Calculated properties

* Na₂Pd(SeO₄)₂ (P1̄, No. 2): DFT-PBE formation energy per atom -1.0 eV per atom